DFT results

Pd<sub>3</sub>Cu<sub>3</sub>Co<sub>2</sub> (space group Pmmm, #47) (superlattice with a 1 + 1 repeat) was studied in hybrid DFT (HSE06) (remark: doubtful: it relaxed to a cell whose proportions differ from the given one's by over 8%), where its theoretical bandgap equals 0.00 eV.
Within HSE06+D3, ordered Ga<sub>0.5</sub>Al<sub>0.25</sub>In<sub>0.25</sub>Se<sub>0.5</sub>S<sub>0.5</sub> (space group P3m1, #156) (superlattice with a 2 + 2 repeat) is found to have a theoretical bandgap of 1.84 eV.
CsGeI3 (space group R3m) was studied in DFT (PBEsol) (remark: doubtful: the k-mesh, or the interpolation on it, may be too coarse), where its conduction-band effective mass equals 0.22 m_e.
Nb<sub>2</sub>Ta<sub>2</sub>C<sub>3</sub> (space group R-3m, #166) (superlattice with a 2 + 2 repeat) was studied in DFT (PBEsol), where its formation enthalpy equals -0.67 eV atom⁻¹.
Ni<sub>4</sub>Co<sub>4</sub>N (space group I4/mmm, #139) (superlattice with a 1 + 1 repeat) was studied in SevenNet-l3i5 (machine-learned potential), where its formation enthalpy equals -0.01 eV atom⁻¹.
Experimentally, CuAlS2 (I-42d) has a refractive index of 2.4 (chalcopyrite). chalcopyrite CuAlS2 (space group I-42d) was studied in hybrid DFT (HSE06), where its E<sub>onset</sub> (α = 10 μm⁻¹) equals 4.345 eV, its spectral reflectance at 589 nm equals 16.68 %, its n at 589 nm equals 2.381, its extinction coefficient κ (λ = 589 nm) equals 0.000, its n at 193 nm equals 2.418 and its extinction coefficient κ (λ = 193 nm) equals 1.130.
CoNbTa (space group P4/mbm, #127) (superlattice with a 1 + 1 repeat) was studied in DFT (PBEsol), where its Debye characteristic temperature from elastic data equals 338.9 K.
Within DFT (r2SCAN), Ta4AuGa (space group I422) is found to have a density of 15.62 g/cc, an avg. NN distance r<sub>NN</sub> of 2.691 Å, a lattice parameter a of 6.384 Å, a lattice parameter c of 5.166 Å and an average distance d<sub>avg</sub> from Au to the 10 nearest atoms of 2.712 Å.
CuPdTi<sub>2</sub>Hf<sub>2</sub> (space group Cmm2, #35) (superlattice with a 2 + 2 repeat) was studied in DFT (r2SCAN), where its average distance d<sub>avg</sub> from Ti to the 12 nearest atoms equals 2.889 Å.
Within rVV10, PdTeSe (space group P3m1, #156) (superlattice with a 1 + 1 repeat) is found to have a cell volume per atom of 23.4 A^3/atom.
Within r2SCAN+D4, MgSiAsP (space group P-4, #81) (superlattice with a 2 + 2 repeat) is found to have a formation enthalpy of -0.47 eV atom⁻¹.
Within DFT (r2SCAN), SnCoMn<sub>2</sub> (space group F-43m, #216) (remark: doubtful: it includes the strain energy of another functional's geometry) is found to have a formation enthalpy of 0.10 eV atom⁻¹.